Computed values

formula & method & shortest Ir-Ir contact [Å] \\
\hline
Σ33 (225)[1-10] symmetric tilt grain boundary in fcc Ir & r²SCAN & 2.49 \\